compound  system  method  remark  isotropic ¹¹⁹Sn hyperfine coupling constant A_iso [MHz]  anisotropic part (A∥ − a)/2 of the ¹¹⁹Sn hyperfine interaction [MHz]
rutile SnO2  Sn vacancy defect adjacent to a Ta atom occupying a Sn lattice site (VSn–TaSn), charge -2, spin 1/2, about C1 symmetry, nucleus: Sn with 6 O at 2.06 to 2.08 Å, 3.57 Å from the atom with the most spin  PBEsol on HSE06 geometries  the isotropic part lacks core polarization  37.1  -0.88